Computed values

Within r²SCAN with hybrid band edges, the a-Al0.6La0.4O1.5/4H-SiC interface (remark: a learned potential made the glass; this method failed a lab check: barrier for electrons) is found to have an electron barrier height of 1.008 eV.

a film of trigonal SrMg2Sb2 (0001) on α-Nd2S3 (101) was studied in r²SCAN+rVV10, where its W_sep equals 0.71 J/m2, its minimum distance across the interface d_min equals 2.55 Å and its dipole-induced potential shift at the interface equals 0.41 eV.

a film of cubic InAs (110) on tetragonal InGaAs2 (112) [zincblende (110)], lattice match 2 was studied in r²SCAN+rVV10, where its W_sep equals 1.45 J/m2, its closest atomic contact across the interface equals 2.46 Å and its dipole-induced energy shift at the interface equals -0.05 eV.

Pt_Mo substitutional defect at the interface between MoSi2(001) and Si(110) (2D concentration of 0.8×10¹⁴ atoms per cm²) was studied in r²SCAN (remark: an idealized interface; this method failed its lab check), where its electron Schottky barrier height shift, doped minus undoped equals 0.00 eV.

As in place of Ge at the interface of NiGe(001) on Ge(001) (1.03×10¹⁴ per cm²) was studied in r²SCAN (remark: the Fermi level reaches a band edge; an idealized interface; this method failed its lab check), where its electron Schottky barrier height shift, doped minus undoped equals -0.04 eV.

an AgMg (110)/RhSi (110) stack was studied in r²SCAN+rVV10, where its W_sep equals 2.24 J/m2, its adhesion work (no more than twice the surface energy of the metal) equals 2.18 J/m2, its θ_c equals 0 degrees and its interfacial distance equals 1.78 Å.

Within r²SCAN with HSE06 band edges, MnSi on top of ZnO (10-10) (remark: this method failed its lab check) is found to have a Schottky barrier to the conduction band of -0.06 eV and a Schottky barrier to the valence band of 2.56 eV.

a film of rock-salt ThP (100) on L12 NbRh3 (100) was studied in r²SCAN+rVV10, where its W_sep equals 3.68 J/m2, its minimum distance across the interface d_min equals 2.45 Å and its work function of ThP minus that of NbRh3 equals -1.80 eV.

Within r²SCAN+rVV10, a Ni (001)/ThO2 (110) stack is found to have an interfacial distance of 2.20 Å.

TiAl(101) on ZnF2(110) (rutile structure) was studied in r²SCAN+rVV10 with HSE06 band edges, where its Schottky barrier to the conduction band equals 1.30 eV.

Within r²SCAN+rVV10, a film of orthorhombic CaAg (001) on rhombohedral As (0001) is found to have a W_sep of 1.26 J/m2, a minimum distance across the interface d_min of 2.71 Å and a work function of CaAg minus that of As of -1.22 eV.

Within r²SCAN+rVV10, a film of rhombohedral PdCoO2 (01-12) on cubic GaAs (110) is found to have a minimum distance across the interface d_min of 1.90 Å and a dipole-induced potential shift at the interface of 0.54 eV.

a film of rutile RuO2 (101) on tetragonal BaWO4 (101) was studied in r²SCAN+rVV10 (remark: this method failed a lab check: work of separation), where its W_sep equals 0.71 J/m2.

Within HSE06 with spin–orbit coupling, the CdTe/CdMgTe (43.75% Cd) interface (substrate: CdTe(001)) is found to have a conduction-band edge of Cd0.4375Mg0.5625Te above that of CdTe of 0.514 eV, a valence-band edge of CdTe above that of Cd0.4375Mg0.5625Te of 0.359 eV, a calculated band gap E_g of CdTe of 1.266 eV and a calculated band gap E_g of Cd0.4375Mg0.5625Te of 2.139 eV.

the orthorhombic Ni2Ge (001)/orthorhombic ScAlN2 (100) [wurtzite (11-20)] contact was studied in r²SCAN+rVV10 with HSE06 band edges (remark: this method failed a lab check: a barrier's change between two metals on one substrate), where its Schottky barrier to the conduction band equals 2.72 eV and its Schottky barrier to the valence band equals 1.49 eV.

a vertical PtSeTe/ZrSSe heterostructure of monolayers was studied in r²SCAN+rVV10 (remark: unreliable, as it has next to no gap), where its interlayer adhesion energy equals 14.68 meV/Å^2, its interlayer distance equals 3.594 Å and its interface dipole (ID) equals -0.336 eV.

a Ni (111)/corundum-structured In2O3 (0001) stack was studied in r²SCAN+rVV10, where its interfacial distance equals 2.00 Å.

Within HSE06 with spin–orbit coupling, the InAs/Al0.125Ga0.875As0.25Sb0.75 interface (substrate: InAs(001)) is found to have a conduction-band edge of Al0.125Ga0.875As0.25Sb0.75 above that of InAs of 0.695 eV, a valence-band edge of InAs above that of Al0.125Ga0.875As0.25Sb0.75 of -0.476 eV, a calculated band gap E_g of InAs of 0.300 eV and a calculated band gap E_g of Al0.125Ga0.875As0.25Sb0.75 of 0.519 eV.

Within r²SCAN+rVV10 with HSE06 band edges, the cubic Lu2Ti2O7 (110)/cubic AgCl (110) heterojunction is found to have a valence-band edge of Lu2Ti2O7 above that of AgCl of -1.60 eV and a conduction-band edge of Lu2Ti2O7 above that of AgCl of 0.31 eV.

a vertical ZrSeS/PtTeS heterostructure of monolayers was studied in r²SCAN+rVV10 with HSE06 band edges, where its conduction-band edge of ZrSeS above that of PtTeS equals 0.372 eV.

Within r²SCAN+rVV10, double-layer Mn3Te4 (remark: this method failed a lab check: work of separation) is found to have a work of separation W_sep of 0.531 J/m2.

Within r²SCAN+rVV10, a film of hexagonal Pr (0001) on tetragonal CdZnTe2 (100) [zincblende (110)] is found to have a minimum distance across the interface d_min of 3.05 Å and a dipole-induced potential shift at the interface of -0.75 eV.

Within r²SCAN with HSE06 band edges, IrSi on Si(001), with segregated P (remark: this method failed its lab check) is found to have a Schottky barrier to the conduction band of 0.50 eV and a Schottky barrier to the valence band of 0.62 eV.

the tetragonal SrGa4 (112)/cubic CdTe (110) contact was studied in r²SCAN+rVV10 with HSE06 band edges (remark: this method failed a lab check: a barrier's change between two metals on one substrate), where its Schottky barrier to the conduction band equals 0.56 eV and its Schottky barrier to the valence band equals 0.73 eV.